| formula | space group | case | functional | remark | result |
|---|---|---|---|---|---|
| ZnInGaO₄ | R3m, #160 | La_Zn defect, ordered host, 1×10²⁰ defects per cm³ in charge state +1, excluding free-carrier scattering | HSE06 (partly with r2SCAN force constants) + T-matrix and Boltzmann transport | the same calculation in r2SCAN missed its lab check on dopants that give free carriers; the defect's scattering is probably a little low; the real, disordered material conducts heat much less well | mean phonon-defect scattering rate from the force-constant change alone (0.5 THz) 0.17 ns⁻¹; mean phonon-defect scattering rate from the force-constant change alone (1 THz) 2.8 ns⁻¹; mean phonon-defect scattering rate from the force-constant change alone (1.5 THz) 29 ns⁻¹; mean phonon-defect scattering rate from the force-constant change alone (2 THz) 110 ns⁻¹; mean phonon-defect scattering rate from the force-constant change alone (3 THz) 74 ns⁻¹; mean phonon-defect scattering rate from the force-constant change alone (4 THz) 43 ns⁻¹ |
| reaction of HF with Si(OSiH₃)₂(OCH₃)–OSiH₃ (model compound for SiO₂) that cleaves the Si–O linkage in aqueous solution | - | 3 extra explicit H2O, [etchant] = 1 M, associative pathway | r2SCAN-D4/SMD//B3LYP-D4 | this method missed its lab check | Gibbs energy of the reactant complex relative to the separated reactants (25 °C) 26.8 kJ/mol; Gibbs energy of the first transition state relative to the separated reactants (Si-F forms and H transfer, 25 °C) 58.8 kJ/mol; Gibbs energy of the first intermediate relative to the separated reactants (adduct, 25 °C) 43.3 kJ/mol; Gibbs energy of the second intermediate relative to the separated reactants (adduct, 25 °C) 44.4 kJ/mol; Gibbs energy of the product complex relative to the separated reactants (25 °C) 26.5 kJ/mol |
| gaseous SnFI | - | name: fluoroiodotin | CCSD(T)//ωB97X-D3(BJ) | not checked against measurements | vertical ionization energy 9.60 eV; adiabatic ionization energy 9.19 eV; adiabatic electron affinity 1.54 eV |
| GaAs | - | Asᵢ defect, charge 0, spin 1/2, about Cs symmetry, nucleus: Ga with 4 As at 2.35 to 2.50 Å, 2.35 Å from the atom with the most spin | DD-PBE0 on HSE06 geometries | - | net spin on the atom (in its Voronoi cell) 0.013 electrons |
| the gas-phase dissociation Si(SiCl3) → Si + SiCl3 | - | - | ωB97M-V//ωB97X-D3(BJ) | not checked against measurements | bond dissociation energy at 0 K 2.80 eV |
| the aqueous equilibrium [VOF2(H2O)3] + F⁻ ⇌ [VOF3(H2O)]⁻ + 2 H2O | - | - | ωB97M-V/SMD//B3LYP-D4 with 12 explicit outer waters | this method missed its lab check; the method's mean absolute error on like measurements is 1.8 log units | log10 of the binding constant at 25 °C 1.1; standard Gibbs energy of reaction at 25 °C -6.3 kJ/mol |
| aqueous-phase scission by H₃PO₄ of the phosphorus–oxygen bond in PO(OH)₂-OSi(OH)₃ (a cluster representing phosphorus-doped silica glass) | - | adduct-free direct pathway, 1 M etchant, 3 added explicit waters | ωB97M-V/SMD//B3LYP-D4 | this method missed its lab check | Gibbs energy barrier at 25 °C (largest rise from the reactants or any minimum reached first) 152.9 kJ/mol; log10 of the Eyring rate per bond in s⁻¹ (25 °C, 1 mol/L of etchant) -14.0; log10 of the second-order Eyring rate constant per bond in L mol⁻¹ s⁻¹ (25 °C, dilute limit) -12.6 |
| gaseous Si(NMe2)2(OEt)⁺ | - | singlet, cation of: bis(dimethylamido)(ethoxo)silicon | ωB97X-D3(BJ) | - | zero-point energy 6.568 eV |
| c-BAs | - | H_As defect | DD-RSH-CAM | - | emission width at 300 K (hole capture at charge -1) 0.22 eV |
| amorphous In-Ga-Zn-O (In:Ga:Zn = 1:3:2) | - | Ga atom (bonded to 5 O; to 4 O without the defect; 3.33 Å from the defect) at an O vacancy holding two H (charge 0; as two H on metals; the missing O was bonded to 1 Ga and 3 Zn; nearest metals Ga at 1.8 Å, Zn at 2.0 Å, Zn at 2.2 Å, Zn at 2.2 Å and Ga at 3.0 Å) | LAK on r2SCAN geometries | such values missed their lab check; a learned potential made the glass | quadrupole coupling C_Q of ⁷¹Ga 5.9 MHz |
| layered hexagonal (held flat) Ga0.75Sc0.25N with O on 6.25% of the anion sites and compensating vacancies on 2.08% of the cation sites | - | stress-free, one quasi-random Ga35Sc12N45O3 cell | HSE06 on r2SCAN+rVV10 geometries | not checked against measurements | highest filled level relative to the wurtzite phase's (aligned at the anions) 0.09 eV; lowest empty level relative to the wurtzite phase's (aligned at the anions) -0.06 eV |
| a Si dangling bond (backed by three Si) near the interface of SiO2 on Si0.75Ge0.25(001) strained to Si | - | 0.8 Å into the Si0.75Ge0.25 from interface 2, total charge 0, reaction: Si-H + HF → Si-F + H2 | RPBE | one path at one site in one model; not checked against measurements | forward barrier 1.30 eV; reverse barrier 1.60 eV; reaction energy (final less initial state) -0.30 eV |
| titanium at the coincidence-site-lattice interface between rhodium (111) and titanium-terminated TiN(111) | - | solute at the most compressed of the Rh sites, 1.00 nm² of interface per solute, matching 16:13 surface unit cells, rotated 13.9°, TiN at -0.4% and -0.4% strain | r²SCAN | not checked against measurements; an idealized interface, with no sites tried inside the TiN | segregation energy from a substitutional site in bulk Rh (negative if bound) 0.29 eV |
| Si | - | Mg_Si defect, N↑ − N↓ equivalent to 2 μB at q = 0 and 1 μB at q = -1 | HISS | the spin is unsure | mass-weighted displacement ΔQ between the charge states (0/-1) 2.15 amu^½ Å; largest displacement of an atom between the charge states (0/-1) 0.15 Å |
| amorphous InGaZnO₄ with an amorphous SiO₂ overlayer | - | O atom (bonded to 2 Si at 1.64 to 1.66 Å and 1 In at 2.43 Å; 5.4 Å from the defect's centre; 3.0 Å into the amorphous SiO2 from the interface) at an O vacancy (charge 0; 1.3 Å into the amorphous InGaZnO4 from the interface) in a stack | r2SCAN ΔSCF on HSE06 geometries | atoms' shifts narrowly missed their lab check; one small model of the interface; includes a wider rearrangement of the stack; includes this model's interface dipole | core-level O 1s binding-energy shift (relative to the mean line inside the amorphous InGaZnO4 without the defect) 1.99 eV |
| β-Ga₂O₃ | - | Mgᵢ defect, lowest-energy structure on the migration pathway | PBEsol | a rival form or path lies close; not checked against measurements | lowest principal value of the elastic dipole (positive if it expands the crystal) (charge +2, Fermi level at the valence band top) 11.6 eV; middle principal value of the elastic dipole (positive if it expands the crystal) (charge +2, Fermi level at the valence band top) 17.9 eV; highest principal value of the elastic dipole (positive if it expands the crystal) (charge +2, Fermi level at the valence band top) 20.0 eV |
| Cl_Zr in free-standing monolayer β-ZrNCl | - | - | r2SCAN+rVV10 + SOC | the same atoms are lower as another defect; an unsure charge correction; such values missed their lab check | transition level above valence band (+2/+1) -0.14 eV; transition level below conduction band (+2/+1) 2.33 eV; transition level relative to the vacuum level (+2/+1) -7.09 eV |
| Ru(0001), with a quarter layer of O in hcp hollows (2×2) | - | O atom (bonded to Mo, and to 2 Ru of the surface) of intact adsorbed MoO2Cl2, coverage 0.99 per nm² | r2SCAN+rVV10 | at best metastable, as a reacted form is lower | bond length O-Mo 1.91 Å; bond length O-Ru (to the surface) 2.16 Å; height above the adsorbate-free surface's top heavy atom 0.6 Å |
| ZrO₂ in the tetragonal P42/nmc structure with Gd replacing 6.25% of the cations, charge-balanced by vacancies on 1.56% of the O sites | - | in-plane cell vectors of the polar phase's (001) plane scaled by -3% biaxial strain, own orientation of lowest energy, one special quasi-random Zr₃₀Gd₂O₆₃ cell | r2SCAN+rVV10 | - | density 6.371 g/cm³; effective polar phonon frequency 255 cm-1 |
| amorphous Ga-Zn mixed oxide with a molar Ga-to-Zn ratio of 1:2 | - | Zn atom (bonded to 4 O; 3.98 Å from the defect) at interstitial H (charge -1; as a hydroxyl; nearest metals Ga at 2.3 Å, Zn at 2.4 Å, Ga at 2.7 Å, Ga at 2.8 Å and Zn at 2.9 Å) | r²SCAN | such values missed their lab check; a learned potential made the glass; metals trap two of the electrons, and in HSE06 such forms are almost never as stable as charge +1 | quadrupole coupling C_Q of ⁶⁷Zn 16.1 MHz; field-gradient asymmetry η 0.53 |
| first intermediate in the aqueous cleavage of the Si-N bond of Si(NH2)3-N(SiH3)2 (a cluster model of silicon nitride) by water | - | 3 further explicit waters, in pure water, associative path; at this point: adduct | ωB97M-V/SMD//B3LYP-D4 | - | Si-N Wiberg bond order (bond to the leaving group) 0.65; intrinsic atomic orbital charge on the central Si 1.71 e; intrinsic atomic orbital charge on the leaving N -1.33 e; Si-O Wiberg bond order (new bond) 0.59 |
| cadmium–tellurium neutral-atom pair in isolation | - | lowest electronic state found, relative to the separated-atom limit | scalar-relativistic PBE0 | not checked against measurements | interaction energy (0.8 Å apart) 705.2 eV; interaction energy (0.9 Å apart) 450.9 eV; interaction energy (1 Å apart) 286.6 eV; interaction energy (1.1 Å apart) 181.7 eV; interaction energy (1.2 Å apart) 115.9 eV; interaction energy (1.3 Å apart) 74.56 eV |
| monoclinic HfO₂ | P2₁/c, #14 | Oᵢ defect, charge -1, spin 1/2, about C1 symmetry, nucleus: O with 3 Hf at 2.05 to 2.10 Å, 4.44 Å from the atom with the most spin | r2SCAN on HSE06 geometries | this charge is never the stable one; in a test radical the isotropic part was over 25% off the all-electron value | isotropic ¹⁷O hyperfine coupling a -6.39 MHz; axial ¹⁷O hyperfine coupling b (A∥ = a + 2b) -3.66 MHz |
| single carbon atom substituted into the molybdenum lattice 2.1 Å beneath the (110) face | - | C displaced from the lattice site after relaxation | rev-vdW-DF2 | this method missed its lab check on pure metals; a host atom moved far off its site | substitution energy (C taken from gaseous CH4 minus 2 H2, Mo returned to solid Mo) 3.06 eV; segregation energy (from the like site 4.4 Å deep, negative if this site is favored) -0.56 eV |